First-principles data

HfZrS6, sheet | HSE06 (remark: doubtful: it includes the strain energy of another functional's geometry) | E_mix (reference: ZrS3 and HfS3 sheets of the same type): 1.326 meV/atom
Al2Cu2Ni(010) surface (Cm), 3.5 Å film | PBEsol (remark: doubtful) | electronic DOS in a window of about ±0.2 eV centered on the Fermi energy: 0.347 states/eV per atom
F6FeLiTl2 (Fm-3m) | r2SCAN+rVV10 | highest spin moment of any atom: 4.168 Bohr magnetons
LuS2 (C2/m) | r²SCAN | θD from elastic constants: 296.6 K
Fe2Hf3Si4(010) surface (C2/m), 7.8 Å film | HSEsol | electronic DOS in a window of about ±0.2 eV centered on the Fermi energy: 0.303 states/eV per atom | near-EF spin polarization: -0.19 % | highest spin moment of any atom: 2.906 Bohr magnetons
FInS4Sb2, substitutional Mg on the Sb site (5-fold site) in a sheet, 1 in 8 | HSE06 | unit-cell parameter a: 3.833 angstrom | b-axis lattice constant: 16.25 angstrom | distance between the outermost atomic planes: 5.277 angstrom | mean dopant-site bond length (CN = 5): 2.576 angstrom | ΔA_atom/A_atom: -2.887 %
As2Ni4Yb(001) surface (P4_2/mnm), 5.5 Å film | PET-OMat-S (machine-learned potential) | E_surf: 1.5 J m-2
GdIS (Pmmn) | r2SCAN+D3(BJ) | magnetic moment per atom: 2.3 Bohr magnetons per atom
Ba2Pt3Ga (Pmm2) | r²SCAN | unit-cell parameter a: 4.304 angstrom | b-axis lattice constant: 4.612 angstrom | unit-cell edge length c: 7.917 angstrom
AuPt2Sr4(0001) surface (R-3m), 8.5 Å film | LDA | work function Φ: 2.7 eV
L12 TiAl3 (Pm-3m), Pb substituting for Ti, 25% Pb | PBEsol | electronic DOS in a window of about ±0.4 eV centered on the Fermi energy: 0.501 states/eV per atom
Au2Pd7 (C2/m) | PET-OMAD-S (machine-learned potential) | mean atomic volume: 15 Å3/atom
In2Mg6Rh (P31m), neutral In vacancy, 54-atom cell | r²SCAN | average outward relaxation of the first-neighbor shell around the defect: -0.017 angstrom | maximum atomic displacement in the host lattice: 0.176 angstrom
Hf3Ir2Mn (P4/mmm), neutral Ir-on-Mn antisite defect, 24-atom cell | PBEsol | electronic DOS in a window of about ±0.4 eV centered on the Fermi energy: 0.640 states/eV per atom
CNTi6 (P-31c), neutral N interstitial, 48-atom cell | PBEsol | electronic DOS in a window of about ±0.4 eV centered on the Fermi energy: 0.917 states/eV per atom
Bi2S3Sb2Te3, substitutional Cd on the Bi site in a sheet, 1 in 4 | r²SCAN | highest spin moment of any atom: 0.163 Bohr magnetons
Al4IrNi2Pt(100) surface (I4mm), 8.1 Å film | OFR2 | electronic DOS in a window of about ±0.2 eV centered on the Fermi energy: 0.391 states/eV per atom
MgPt2Y(110) surface (P4/mmm), 4.9 Å film | r²SCAN | electronic DOS in a window of about ±0.2 eV centered on the Fermi energy: 0.496 states/eV per atom
FePPd (P4/nmm), substitutional Sb on the P site, 1 in 8 | PBEsol | unit-cell parameter a: 3.618 angstrom | unit-cell edge length c: 5.865 angstrom | mean dopant-site bond length (CN = 5): 2.452 angstrom | change in average atomic volume: 3.736 %
NbSiTa, (110)-oriented slab, about 9 Å thick ({112} on the underlying tetragonal axes) | mBEEF | work function Φ: 4.0 eV
CdS2Zn(010) surface (Cm), 5.9 Å film | PBEsol | CBM depth below vacuum: 3.9 eV
Mn2PtNi9 (P-3m1), (0001) surface, 12.3 Å film | PBEsol | work function Φ: 5.1 eV
AlLa6Sb2(10-10) surface (P-62m), 14.7 Å film | PET-OMAD-S (machine-learned potential) | E_surf: 0.6 J m-2
Ca4GeO8Si (Cmmm) | HSE06 | mean atomic volume: 11 Å3/atom